Crystal & Space group & Case & Functional & Shortest H-Mo distance [Å] \\
\hline
Mo & Im-3m & W-H pair (W on Mo's site and interstitial H), 108-site supercell, 5.30 Å apart, sharing no host neighbours, H beside 4 Mo & DFT-r2SCAN & 1.83 \\